1. trigonal Rb2KI3 (space group P-3m1): PET-MAD-S 1.6 (machine-learned potential) incompressibility 11 GPa